DFT results

the reaction Mo((CH3)3CN)2Cl2* → Mo((CH3)3CN)2Cl* + Cl* on Mo(110) precovered with 5.7 CH3 per nm², 1.75 nm² cell
functional: rev-vdW-DF2
remark: the saddle has no imaginary mode on a rigid slab
Mo-Cl separation at the saddle point for the dissociating bond: 3.38 Å
net atomic Bader charges summed over the adsorbate in the transition state: -1.81 e
ZPE correction to the forward barrier: -0.01 eV